compound	functional	remark	migration barrier of the W vacancy (along [001]) [eV]	migration barrier of the W vacancy (along [1-50]) [eV]	migration barrier of the W self-interstitial (along [001]) [eV]
W self-diffusion along the Σ13 (510)[001] symmetric tilt grain boundary in bcc W	RPBE	the same calculation in r2SCAN missed its lab check; a lower path may exist	1.16	3.05	0.88